Simulation summary

r2SCAN + spin-orbit coupling gives CsPbBr₃ [P4/mbm, tetragonal] a undoped Seebeck coefficient (600 K) of -11 μV/K and a undoped Seebeck coefficient (900 K) of -18 μV/K.

HSE06 + spin-orbit coupling gives Ag₆Te₂Se [C2/m, monoclinic] a undoped Seebeck coefficient with scattering by density of states (300 K) of -2 μV/K, a undoped Seebeck coefficient with scattering by density of states (600 K) of -116 μV/K and a undoped Seebeck coefficient with scattering by density of states (900 K) of -100 μV/K.